r2SCAN gives In4MgSc3 in I4/mmm (remark: the crystal is unstable) an energy liberated by reaction with solid Al of 0.48 eV per Al atom.

r²SCAN+rVV10 predicts that Ta4AlC3(0001) deposited on bcc W(110), coincidence cell 3 has a work of separation of 6.22 J m-2, a minimum interfacial distance of 2.80 Å and a contact potential difference (CPD) of -0.0389 eV.

r²SCAN+rVV10 with HSE06 band edges predicts that Ni5Ge3(001) on AlP(110) (remark: this method failed a lab check: a barrier's change between two metals on one substrate) has a ΦBn of 0.822 eV and a ΦBp of 1.44 eV.

r2SCAN gives SiO2/HfO2 (amorphous, oxide dipole layer with Nd/V = 75/25) (remark: a learned potential made the glass) an added stack thickness Δt of 2.87 Å and an excess energy per cation over the crystalline oxide of -0.430 eV.